Q: What does r2SCAN on r2SCAN+rVV10 geometries give for a C atom (bonded to 2 C and 2 Co) of intact adsorbed dicobalt hexacarbonyl tert-butylacetylene on hydroxylated monoclinic HfO2 (-111) facet with 2.3 terminal OH and 2.3 μ-OH groups per nm² (surface coverage 0.76 nm⁻²) (remark: less sure, as electrons probably drifted into a level that the hole pulls down)?
A: The Bader charge of C (with the core hole, counting its charge) is -1.19 e and the adsorbate's gain of Bader electrons with the core hole (which overstates the charge transfer) is 0.11.

Q: What does r2SCAN on r2SCAN+rVV10 geometries give for a C atom (in a molecule with no bond to the surface; bonded to 3 H and Hf) of intact adsorbed Hf(MeCp)2Me(OMe) on β-Si3N4(0001) with 6.0 NH2 and 6.0 NH per nm² (coverage 0.67 per nm²)?
A: The Bader charge of C (ground state) is -0.43 e, the Bader charge of C (with the core hole, counting its charge) is -1.21 e and the adsorbate's gain of Bader electrons with the core hole (which overstates the charge transfer) is 0.05.

Q: What does r2SCAN on r2SCAN+rVV10 geometries give for a C atom (bonded to 3 H and C) of intact adsorbed EtSH on bare β-Ga2O3(010) (coverage 0.73 per nm²) (remark: the surface is metastable, as it has a lower form; at best metastable, as a reacted form is lower)?
A: The Bader charge of C (ground state) is -0.01 e, the Bader charge of C (with the core hole, counting its charge) is -1.13 e and the adsorbate's gain of Bader electrons with the core hole (which overstates the charge transfer) is 0.16.

Q: What does r2SCAN on r2SCAN+rVV10 geometries give for a C atom (in C8H23HfN4; bonded to 2 H and N, and to C of the surface) of reacted Hf(NMe2)4 (split into C8H23HfN4 (on C) and H (on C)) on clean diamond(100)-(2×1) surface with symmetric dimers (surface coverage 0.99 nm⁻²) (remark: other products may be lower)?
A: The Bader charge of C (ground state) is 0.25 e, the Bader charge of C (with the core hole, counting its charge) is -0.77 e and the adsorbate's gain of Bader electrons with the core hole (which overstates the charge transfer) is 0.66.